{"compound": "actinium hafnium oxide Ac2Hf2O7", "space_group": "Fd-3m", "system": "neutral oxygen vacancy defect", "method": "r²SCAN", "change in net magnetic moment per vacancy [Bohr magnetons]": 0.00}